Compound & Functional & Remark & Formation energy relative to CH$_4$(g) and H$_2$(g) [eV] \\
\hline
CHCHCHCHC on Ir(211) & rev-vdW-DF2 & this method missed its lab check & 3.78 \\